compound	space group	case	functional	remark	E_surf [J/m²]
Fe1 Mn1 Ni2	R3m	(112̄0)-oriented surface, d_slab = 7.3 Å	SevenNet-l3i5 (machine-learned potential)	-	2.27
Ho2 O3	P3̄m1	(0001)-oriented surface, d_slab = 11.5 Å	PBEsol	not the ground state	1.18
tetragonal BaO₂	-	(100)-oriented surface, d_slab = 15.1 Å	LDA	-	1.32
Ag1 Cu2 Mg3	P4/mmm	(110)-oriented surface, d_slab = 8.8 Å	PBEsol	-	1.02
Ca1 Sn1 Zn1	Pnma	(001)-oriented surface, d_slab = 4.0 Å	r2SCAN	-	0.77
Ag3 Ti2	P4/nmm	(100)-oriented surface, d_slab = 5.0 Å	PBEsol	-	1.77
Li1 Lu1 Te2	P3̄m1	(112̄0)-oriented surface, d_slab = 4.2 Å	LDA	doubtful: it includes the strain energy of another functional's geometry	0.49
Ni1 Ti2 W1	P4/mmm	(110)-oriented surface, d_slab = 8.8 Å	r2SCAN	-	2.44
I2 Rb1 Tl1	R3̄m	(101̄0)-oriented surface, d_slab = 4.3 Å	r2SCAN	-	0.19
PtPd6Ag2	C2/m	(100) surface, 16.6 Å film	PET-MAD-S 1.6 (machine-learned potential)	-	1.57
scheelite-type CaMoO₄	I4₁/a	(101)-oriented surface, d_slab = 14.2 Å	AM05	doubtful: it includes the strain energy of another functional's geometry	0.59
Nb2RhAu2	Immm	(110) surface, 9.3 Å film	HISS+SOC	doubtful: it includes the strain energy of another functional's geometry	1.90
Cs2 O4 U1	I4/mmm	(100)-oriented surface, d_slab = 10.9 Å	MACE-MPA-0 (machine-learned potential)	-	0.51
As2 Mg2 Sr1	P3̄m1	(112̄0)-oriented surface, d_slab = 4.4 Å	MACE-MPA-0 (machine-learned potential)	-	0.69
Nb4AuSiC2	P-6m2	(11-20) surface, 4.8 Å film	PBEsol	-	2.54
Ga2 Ir1 Zr1	Cmcm	(010)-oriented surface, d_slab = 9.7 Å	r2SCAN+rVV10	-	1.94
Ti3W4	R-3m	(0001) surface, 19.0 Å film	WC	doubtful: it includes the strain energy of another functional's geometry	3.47
Ir3 V1	P6₃/mmc	(0001)-oriented surface, d_slab = 4.3 Å	r2SCAN+SOC	-	2.64
Ir2 La1 Sc1 Ti1	I4̄m2	(100)-oriented surface, d_slab = 6.4 Å	r2SCAN	-	1.51
Ge2 Ni2 Pd4 Si1	Amm2	(010)-oriented surface, d_slab = 5.4 Å	PBEsol	-	1.82
BaZnO2	Pna21	(010) surface, 7.3 Å film	r2SCAN+D3(BJ)	-	0.74
Ge1 Ta1 Ti1	I4/mmm	(001)-oriented surface, d_slab = 7.1 Å	r2SCAN+SOC	-	1.46
ZnSiO3	Pnma	(001) surface, 9.6 Å film	r2SCAN	-	1.35
ZrNiAuAl	P-3m1	(10-10) surface, 7.4 Å film	HSE06	doubtful: it includes the strain energy of another functional's geometry	2.13
Pb1 Se2	Pa3̄	(110)-oriented surface, d_slab = 7.6 Å	SevenNet-l3i5 (machine-learned potential)	-	0.18
Ca2 Sr5	C2/m	(010)-oriented surface, d_slab = 8.7 Å	HSE06	doubtful: it includes the strain energy of another functional's geometry	0.36
Al1 Pt4 Sc2 Si1	Amm2	(010)-oriented surface, d_slab = 8.8 Å	HSE06	doubtful: it includes the strain energy of another functional's geometry	1.92
CoNi2Sn4	C2/m	(001) surface, 5.0 Å film	HSE06	doubtful: it includes the strain energy of another functional's geometry	0.90
scheelite LuNbO4	I41/a	(001) surface, 8.1 Å film	PBEsol	-	0.95
Ba2 P1 Sb1 Sn1	P2₁/m	(010)-oriented surface, d_slab = 4.6 Å	HSE06	-	0.45
ordered Cd₀.₈Hg₀.₂Se	I4̄m2	(100)-oriented surface, d_slab = 8.6 Å	LDA	doubtful: it includes the strain energy of another functional's geometry	0.38
Au1 Co1 Hf2	P2₁/m	(100)-oriented surface, d_slab = 10.0 Å	LDA	doubtful: it includes the strain energy of another functional's geometry	2.19